Task: estimate the r2SCAN result for Zn₂PI (I4̄2d).
Answer: relative total energy ΔE in the α-NaFeO₂ structure 287 meV/atom

Task: estimate the r2SCAN result for chalcopyrite CdGeP2 (I-42d).
Answer: relative total energy ΔE in the α-NaFeO₂ structure 309 meV/atom